Computed values

Crystal	Symmetry	Case	Functional	Remark	Result
TaNb5Mo6	Immm	-	PBEsol	-	V/N 16.3 A^3/atom
monoclinic CoAg4Cu3	Pm	-	EAM (force field)	-	incompressibility 120 GPa
orthorhombic TiWMoCo	Imm2	+0.5% uniaxial strain parallel to [010]	PBEsol+DMFT	-	long-time d-shell moment in the paramagnet (maximum over sites) 0.488 μ_B; largest instantaneous d-shell magnetic moment 1.729 μ_B; m*/m_band 1.435
orthorhombic CBr4N2S3	Pna21	pressurized to 1 GPa	rVV10	doubtful	m_h* (harmonic average over directions) 2.328 mₑ
tetragonal CuGaCl4	I-4	-	PET-MAD-S 1.6 (machine-learned potential)	-	formation energy per atom -1.12 eV per atom
orthorhombic Rb2Ag2ZrSe4	C222	pressurized to 2 GPa	PBEsol	-	CBM effective mass 0.33 mₑ
cubic FeMo	Pm-3m	-	PET-OMat-S (machine-learned potential)	without LO-TO splitting	highest phonon wavenumber at q = 0 (without LO–TO splitting) 156 cm^-1
monoclinic Bi2Sb4SeTe8	Cm	ε_biax = +1.2% in the (001) plane	HSE06+D3	-	d_max from Sb to its first coordination shell 3.221 Å; lattice strain Δd/d_0 of the (001) planes -1.360 %
monoclinic ScAgV2O7	C2	-	PBEsol	-	V/N 13.5 A^3/atom
tetragonal ScCu2Zn	P4/mmm	-	BEEF-vdW	-	formation energy per atom -0.18 eV per atom
Y3PdCd2	P4/mmm	-	PBEsol	-	N(E) within ~0.2 eV of E_F 0.782 states/eV per atom
TiHfTaSe6	P3m1	-	rVV10	without LO-TO splitting	highest phonon wavenumber at q = 0 (without LO–TO splitting) 279 cm^-1